1. CsGdBeTe3 in Cmcm, No. 63: r2SCAN meta-GGA V/N 36.3 Å^3/atom